DFT results

When a C atom (bonded to 2 H, N and C) of intact adsorbed HNEtMe on bare Mo(110) surface (coverage 0.89 per nm²) is calculated with RPBE ΔSCF on r²SCAN+rVV10 geometries (remark: not checked against measurements), the core-level C 1s binding-energy shift (relative to C bonded to 2 H, N and C in gaseous HNEtMe, after adding the adsorbate-free surface's work function) is -0.81 eV. We ran PBEsol ΔSCF on r²SCAN+rVV10 geometries on a C atom (in a molecule with no bond to the surface; bonded to H and 2 N) of intact adsorbed imidazole on trimethylsilylated α-cristobalite SiO2(101) (2.4 OSiMe3/nm², 2.4 OH/nm²) (coverage 0.61 per nm²) (remark: not checked against measurements; one of several forms of this termination) and found that its core-level C 1s binding-energy shift (relative to C bonded to H and 2 N in gaseous imidazole) is -0.83 eV. We ran HSE06 ΔSCF on r²SCAN geometries on a carbon–tungsten defect pair (C_O–W_Hf) in ordered Hf0.5Zr0.5O2 (space group Pc) (polar orthorhombic phase, Hf and Zr in alternate (001) planes, charge 0, on the O site with 2 Hf at 2.04 to 2.13 Å and 1 Zr at 2.17 Å, atom: C with 1 W at 1.78 Å, 1 Hf at 2.28 Å and 1 Zr at 2.31 Å, part of the defect) (remark: such values missed their lab check) and found that its ΔE_B(C 1s) relative to C_O (q = -2) is 2.02 eV. We ran r²SCAN ΔSCF on r²SCAN+rVV10 geometries on a C atom (in C4H12NSi; bonded to 2 H, N and C; one of 2 alike) of the adsorbed product of the step Si-H* + SiH2(NEt2)2 → Si-SiH2(NEt2)* + HNEt2 on (2×1)-reconstructed Si0.5Ge0.5(100) with each dimer atom capped by a single H (coverage 0.82 per nm²) (remark: not checked against measurements; one random arrangement of the alloy; the product may have lower forms) and found that its C 1s binding energy shift relative to the C bonded to 2 H, N and C in SiH2(NEt2)2 vapor is -0.67 eV, its initial-state part of the C 1s shift (relative to C bonded to 2 H, N and C in gaseous SiH2(NEt2)2) is 0.47 eV and its final-state (screening) part of the C 1s shift (relative to C bonded to 2 H, N and C in gaseous SiH2(NEt2)2) is -1.14 eV. When a C atom (in C12H29N3Ta; bonded to 3 H and C; C-C 1.53 Å) of reacted Ta(NtBu)(NEt2)3 (split into C12H29N3Ta (on O and Zr) and C4H10N (on Zr)) on clean (-111)-oriented monoclinic ZrO2 surface (coverage 0.56 per nm²) is calculated with HSE06 ΔSCF on r²SCAN+rVV10 geometries (remark: not checked against measurements; other products may be lower), the core-level C 1s binding-energy shift (relative to C bonded to 3 H and C in gaseous Ta(NtBu)(NEt2)3, C-C 1.53 Å) is -0.11 eV. We ran r²SCAN ΔSCF on r²SCAN+rVV10 geometries on a C atom (bonded to H, C and 2 Co) of intact adsorbed dicobalt hexacarbonyl tert-butylacetylene on clean (-111)-oriented monoclinic HfO2 surface (coverage 0.76 per nm²) (remark: not checked against measurements; at best metastable, as a reacted form is lower) and found that its core-level C 1s binding-energy shift (relative to C bonded to H, C and 2 Co in gaseous CCTBA) is -1.30 eV, its initial-state part of the C 1s shift (relative to C bonded to H, C and 2 Co in gaseous CCTBA) is -0.35 eV and its final-state (screening) part of the C 1s shift (relative to C bonded to H, C and 2 Co in gaseous CCTBA) is -0.95 eV. When a C atom (bonded to 3 H and N; one of 4 alike) of intact adsorbed SiMe2(NMe2)2 on bare In0.5Ga0.5As(110) (coverage 0.69 per nm²) is calculated with HSE06 ΔSCF on r²SCAN+rVV10 geometries (remark: not checked against measurements; the alloy is an ordered stand-in), the C 1s BE shift referenced to C attached to 3 H and one N in BDMADMS vapor is -0.21 eV. We ran r²SCAN ΔSCF on C on O's site next to Sn on Ga's site in beta-Ga2O3 (space group C2/m) (charge -1, on the O site with 4 Ga at 1.87 to 2.07 Å and the Ga site with 6 O at 1.94 to 2.07 Å, atom: C with 3 Ga at 1.88 to 1.97 Å and 1 Sn at 2.06 Å, part of the defect) (remark: such values missed their lab check; less sure, as charge may have moved towards the hole) and found that its C 1s core-level binding energy shift relative to interstitial C in charge state +4 is -11.23 eV and its core-hole screening contribution to the C 1s binding-energy shift with respect to the carbon interstitial with charge +4 is -1.26 eV.